DFT results

r2SCAN+rVV10 gives TiAl (101) deposited on orthorhombic perovskite-structured LaScO₃ (001) a film–substrate separation of 1.07 Å. r2SCAN+rVV10 gives Pt (111) deposited on ZrO2-ended cubic perovskite-structured BaZrO₃ (001) a film–substrate separation of 2.27 Å. r2SCAN+rVV10 predicts that Sr (111) deposited on Ta-ended aluminium diboride-structured TaB₂ (0001) has a film–substrate separation of 3.00 Å. r2SCAN+rVV10 gives Ir (111) deposited on monoclinic tungsten trioxide-structured WO₃ (010) a film–substrate separation of 1.96 Å. r2SCAN+rVV10 gives Ru (0001) deposited on MnP-structured PtSi (210) a film–substrate separation of 1.62 Å. r2SCAN+rVV10 gives Zr (0001) deposited on C-ended ζ-Fe2N-structured W₂C (110) a film–substrate separation of 1.73 Å. r2SCAN+rVV10 gives Pd(001) on HfO2(101) (tetragonal zirconia structure) a film–substrate separation of 1.75 Å. r2SCAN+rVV10 gives Sb(0001) on SnO2(101) (rutile structure) a film–substrate separation of 2.19 Å. r2SCAN+rVV10 gives Pt (111) deposited on TiSi-ended Mn5Si3-structured Ti₅Si₃ (0001) a film–substrate separation of 1.88 Å. r2SCAN+rVV10 gives Cu (111) deposited on X2 oxyorthosilicate-structured Y₂SiO₅ (001) a film–substrate separation of 2.15 Å. r2SCAN+rVV10 gives Pd(111) on YF3(111) (β-YF3 structure) a film–substrate separation of 2.06 Å. r2SCAN+rVV10 predicts that Au (001) deposited on rhombohedral perovskite-structured LaAlO₃ (101̄4) has a film–substrate separation of 2.01 Å. r2SCAN+rVV10 predicts that Al₃Sc (111) deposited on fluorite-structured SrF₂ (110) has a film–substrate separation of 2.23 Å. r2SCAN+rVV10 gives Ru (0001) deposited on fluorite-structured CdF₂ (111) a film–substrate separation of 2.10 Å. r2SCAN+rVV10 gives Pt3Sn(111) on CaSnO3(001) (orthorhombic perovskite structure) a film–substrate separation of 1.79 Å. r2SCAN+rVV10 predicts that Rh(111) on GeO2(100) (rutile structure) has a film–substrate separation of 1.93 Å. r2SCAN+rVV10 gives RuAl(110) on YAlO3(001) (orthorhombic perovskite structure) a film–substrate separation of 1.74 Å. r2SCAN+rVV10 gives TiAl (101) deposited on ruthenium diboride-structured RuB₂ (210) a film–substrate separation of 1.35 Å. r2SCAN+rVV10 predicts that Tl (0001) deposited on HfO₂ (110) (polar orthorhombic hafnia type) has a film–substrate separation of 2.51 Å. r2SCAN+rVV10 gives Pt₃Sn (111) deposited on fluorite-structured CaF₂ (111) a film–substrate separation of 2.55 Å. r2SCAN+rVV10 predicts that Os (0001) deposited on β-NaFeO2-structured LiGaO₂ (010) has a film–substrate separation of 2.09 Å. r2SCAN+rVV10 gives CuZn (110) deposited on wurtzite-structured AlN (112̄0) a film–substrate separation of 2.11 Å. r2SCAN+rVV10 gives Al₃Sc (111) deposited on N-ended TaN (101̄2) (tungsten carbide type) a film–substrate separation of 1.24 Å. r2SCAN+rVV10 predicts that Au(001) on ZnO(10−10) (wurtzite structure) has a film–substrate separation of 2.11 Å.